Computed values

transition-state theory on rev-vdW-DF2//r2SCAN+rVV10 (no better than guessing on published processes) run on bare Mo(110) versus hydroxylated monoclinic ZrO2(-111), with 4.5 bridging OH per nm², initial uptake of MoCl5 after the inhibitor 3-hexyne (100 Pa; a full layer wherever it stays), P_prec = 10 Pa (remark: this method missed its lab check on sticking probabilities; first steps on ideal surfaces, not a film's selectivity; the limits are for a further step that takes 1 s or no time; this approach missed its lab check on selectivity; uptake on Mo(110) is rough; uptake on ZrO2 is rough) finished: lower bound on log10 of the ratio of uptake rates, Mo(110) to ZrO2, at 250 °C = -3.0, lower bound on log10 of the ratio of uptake rates, Mo(110) to ZrO2, at 400 °C = -6.3, lower bound on log10 of the ratio of uptake rates, Mo(110) to ZrO2, at 550 °C = -8.5, upper limit of log10(R_Mo(110)/R_ZrO2) for uptake at 250 °C = -0.1, upper limit of log10(R_Mo(110)/R_ZrO2) for uptake at 400 °C = -0.8, upper limit of log10(R_Mo(110)/R_ZrO2) for uptake at 550 °C = -1.4
PBE0-D3(BJ) run on gas-phase reaction ZrMe4 + NH3 → ZrMe3(NH2) + CH4 finished: magnitude of the imaginary vibrational frequency at the first-order saddle point = 1347 cm⁻¹, breaking N-H bond length in the transition state = 1.306 Å, breaking Zr-C bond length in the transition state = 2.494 Å, d(C-H) of the forming bond in the transition state = 1.423 Å, d(Zr-N) of the forming bond in the transition state = 2.218 Å
LAK on r2SCAN geometries run on a-InZnO (In:Zn = 1:1), In atom (bonded to 6 O at 2.16 to 2.25 Å), quenched structure 3, no defects (remark: such values missed their lab check, which had only other elements; a learned potential made the glass) finished: ¹¹⁵In NMR quadrupolar coupling parameter C_Q = 121 MHz
transition-state theory on r2SCAN+rVV10 run on bare Cu(111), reaction BuSH → SBu* + H* (by S-H scission; BuSH = butanethiol), 0.88 nm² cell, gas at 10 Pa (remark: this method missed its lab check on sticking probabilities) finished: Arrhenius activation energy of the surface reaction starting from the adsorbed state at 250 °C = 0.30 eV, base-10 logarithm of the Arrhenius A factor for reaction from the adsorbed precursor state in s⁻¹ at 250 °C = 13.1, log10 k_fwd (k_fwd in s⁻¹, adsorbed reactant) at 250 °C = 10.2, log10 of the reverse rate constant in s⁻¹ at 250 °C = 2.8, decadic logarithm of the reaction probability per incident molecule at 250 °C = 0.0
LDA on r2SCAN+rVV10 geometries run on N in place of O at the 180° domain wall on (100) in polar orthorhombic (Pca21) HfO2, with the tetragonal pattern reversed and the polar layers in register, charge -1, defect at (0.25, 0.75, 0.25) of the non-polar parent's cell, 3-fold O site, one defect per 51 Å² of wall (remark: not checked against measurements; uncorrected for its images' field, which can attract the wall) finished: E_bind (defect–wall, positive when attractive) = 0.078 eV, abs(E_domain 1 − E_domain 2) of the defect = 0.001 eV
r2SCAN + transition-state theory run on oxygen vacancy in amorphous indium–gallium–zinc oxide (In:Ga:Zn atomic ratio 1:3:2), model 5 (168 atoms/cell) (remark: a learned potential made the glass; not checked against measurements) finished: activation energy of diffusion for the defect in the +2 charge state, 100–400 °C = 1.58 eV, log10 D0 (cm²/s), q = +2, 100–400 °C = -0.7
r2SCAN-D4//ωB97X-D3(BJ) run on gas-phase ion-pair formation e⁻ + EtOH → C2H5⁺ + OH⁻ + e⁻, parent molecule: ethanol (remark: not checked against measurements) finished: reaction threshold energy from thermochemistry at 0 K = 10.35 eV
transition-state theory on HSE06-D3(BJ)//r2SCAN+rVV10 run on amorphous SiO2 surface with an OH density of 4.1 nm⁻², reaction [C11H19O2]* + Mo(CO)6 → [C11H19O2]Mo(CO)5* + CO at a full inhibitor layer of 2,2,6,6-tetramethyl-3,5-heptanedione (enol) (bound by Hthd + OH* → C11H19O2* + H2O; 1.4 per nm²), lateral cell area 1.45 nm², under 10 Pa of gas (remark: not checked against measurements; an unconfirmed saddle; one patch of a glass that a learned potential made; the reference layer relaxed to a lower form; the slab has a lower form; with estimated vibrations) finished: log10(net TOF / s⁻¹) at 150 °C, without competing reactions = -19.3, log10(net TOF / s⁻¹) at 250 °C, without competing reactions = -15.7, log10(net TOF / s⁻¹) at 350 °C, without competing reactions = -13.2
r2SCAN+rVV10 on rev-vdW-DF2 geometries run on (-111) face of bare monoclinic HfO2, ordered monolayer of the thiol C6H5F9S (R-SH → RS* + H*, R = 1H,1H,2H,2H-perfluorohexyl, H* on a surface anion) (remark: not checked against measurements; a small difference, which magnifies errors; at one density or more, protons moved, so the layer isn't quite the equation's product) finished: incremental reaction energy per added molecule (2.29 → 3.44 nm⁻², negative if exothermic) = -1.3 eV
r2SCAN+rVV10 run on atomic H adsorbed on fluorinated β-Ga2O3(010), with 2.9 terminal F and 8.7 bridging F per nm², coverage 0.73 per nm² (remark: a self-trapped state could be lower; the gap nearly closes, so it's sensitive to the cell and method; the surface is metastable, as it has a lower form) finished: nonlocal vdW term of the adsorption energy = -0.03 eV, ΔZPE_ads = 0.33 eV, ω_max of the adsorbate (harmonic) = 3540 cm⁻¹
optB88-vdW//rev-vdW-DF2 run on SiHF3 adsorbed on W(110) (remark: the same calculation in rev-vdW-DF2 missed its lab check; some starts fell apart, so it may be short-lived) finished: ΔE_ads (negative for stable adsorption) = -0.28 eV, E_form (ref. HF(g), SiH4(g), H2(g)) = -4.35 eV
HSE06 on r2SCAN geometries run on Si (silicon) (Fd-3m), struck Si lattice atom, primary knock-on atom with 4 bonds to Si, given 17.2 eV of kinetic energy along [1 -0.62 0.12], 43° from head-on with a bonded neighbor, aimed 1.0 Å wide of the Si atom 3.7 Å ahead, one 144-atom simulation at 0 K (remark: not checked against measurements) finished: trajectory maximum of E_pot − E_pot(perfect crystal) = 15.37 eV
RPBE//r2SCAN+rVV10 run on sixfold-coordinated site on ScF3(100), reaction ScCl2* + F* + HCl(g) → ScCl3* + HF(g) at a top Sc atom (originally bonded to 6 F), lateral cell area of 1.62 nm² (remark: not checked against measurements; a state may be metastable) finished: reaction energy for uptake of the ligand = 0.86 eV
DD-RSH-CAM run on h-boron nitride, hafnium incorporated on the boron sublattice (remark: this method missed its lab check) finished: most positive thermodynamically stable charge state = 1 e, lower limit of the stable charge states = -2 e
RPBE//rev-vdW-DF2 run on reaction Hacac* → acac* + H* on Al/Ir-terminated IrAl(110), Hacac: acetylacetone (enol), acac: acetylacetonate (remark: the reactant is unbound in this method, so this means little) finished: ETS − EIS, with the adsorbed reactant as initial state = 0.46 eV
LAK on r2SCAN geometries run on amorphous 4:2:3 indium-gallium-zinc oxide, O atom (neighbours Ga at 1.84 Å (which has 4 O), Zn at 1.91 Å (4 O), In at 2.16 Å (5 O); 3.35 Å from the defect) at interstitial H (charge -1; as H on metal; nearest metals In at 1.8 Å, Zn at 2.3 Å, In at 2.8 Å, Zn at 3.0 Å and Zn at 3.1 Å) (remark: such values missed their lab check; a learned potential made the glass; usually not the lowest form at this charge) finished: ¹⁷O NMR quadrupolar coupling parameter C_Q = -3.17 MHz, asymmetry ηQ of the quadrupole coupling tensor = 0.46